Simulation summary

crystal & space group & case & functional & remark & zero-phonon line for electron capture in charge state 0 [eV] & relaxation energy E$_{rel}$ (electron capture, initial charge 0) [eV] & average phonon energy for electron capture in charge state 0 [meV] & lower bound to the Huang-Rhys S factor for electron capture at a centre in charge state 0 & classical barrier for nonradiative electron capture in the 0 charge state [eV] & spectral width of the emission at T = 300 K (e⁻ capture, initial q = 0) [eV] \\
\hline
α-AlF3 & R-3c & Mg on Al's site & r2SCAN with HSE06 band edges + a polaron self-interaction correction & this method missed its lab check on levels & 7.35 & 2.20 & 56 & 39.1 & 3.00 & 0.93 \\